Calculated properties

DFT (PBEsol) gives Ba2V3O9 (P21) (+2.25% uniaxial strain along [001]) a largest atomic spin magnetic moment of 0.716 μ_B, a strain energy per atom of 2.115 meV/atom and an applied uniaxial stress (σ > 0 for tension) of 2.123 GPa.
MACE-MPA-0 (machine-learned potential) predicts that rhombohedral SrLiCu2 (R-3m) has a cell volume per atom of 22 Å³ per atom.
DFT (PBEsol) gives monoclinic Ga3AlN3As (Pm) (remark: without LO-TO splitting) a highest Γ-point phonon frequency of 617 1/cm.
DFT (r2SCAN) gives rhombohedral MgCdZn3Se5 (R3m) (in the unit cell of MgCdZn3S5) a mean nearest-neighbour distance of 2.373 Å and a ⟨dNN⟩ (Se site, 4-fold coordination) of 2.403 Å.
DFT (PBEsol) predicts that tetragonal MoGaAs (P4/nmm) has a calculated energy gap of 0.0 eV.
Experiment gives SnTe (Fm-3m) a density of 6.45 g/cm³ (298 K). r²SCAN+rVV10 predicts that rhombohedral SnTe (R-3m) has a lattice parameter along the a axis of 4.298 Å, a c of 25.17 Å, a density ρ of 6.095 g/cm3, a mean nearest-neighbour distance of 2.935 Å, a shortest bond length from Sn to its first coordination sphere of 2.935 Å and a longest center-to-vertex distance in the Sn coordination polyhedron of 2.935 Å.
r²SCAN+D3(BJ)-ATM predicts that Ti4AlGeN2 (P-6m2) has a D(E) averaged from about 0.2 eV below to about 0.2 eV above EF of 0.424 states/eV per atom.
hybrid DFT (HSE06) gives LiSrCuF6 (P312) a minimum optical phonon frequency ω_min at the Γ point (imaginary modes negative) of 95.62 1/cm.
DFT (PBEsol) gives Li2ScBiTe4 (P2/m) (remark: without LO-TO splitting) a highest Γ-point phonon frequency of 237 1/cm.
rev-vdW-DF2 gives tetragonal BaCaIn2Al2Te8 (P422) (biaxial ε∥ = -3%, (001) plane) a calculated energy gap of 0.5 eV.
optB86b-vdW+SOC gives paramontroseite VO2 (biaxial ε∥ = -2.4%, (010) plane) a D(E) averaged from about 0.4 eV below to about 0.4 eV above EF of 0.529 states/eV per atom, a largest atomic spin magnetic moment of 1.018 μ_B and a maximum magnitude of the site-projected orbital moment of 0.024 μ_B.
PBEsol+DMFT gives tetragonal TiRhCo2 (P4/mmm) a long-time d-shell moment in the paramagnet (maximum over sites) of 0.404 μ_B, an instantaneous d-shell moment (maximum over sites) of 1.595 μ_B and a quasiparticle mass enhancement of 1.593.
r²SCAN+rVV10 predicts that AlB3N4 (Cm) (+1.6% uniaxial strain along [100], other dimensions held) has a strain energy per atom of 1.192 meV/atom and an applied uniaxial stress (σ > 0 for tension) of 3.267 GPa.
r²SCAN+rVV10 predicts that monoclinic Pt2Si2S5O (Cm) has an electron effective mass m* of 0.51 m_e.
WC gives Zr4PdPtSi4 (C2/m) a D(E) averaged from about 0.4 eV below to about 0.4 eV above EF of 0.582 states/eV per atom.
DFT (r2SCAN) predicts that cubic SrLaAgIn (F-43m) has a cell volume per atom of 30 Å³ per atom.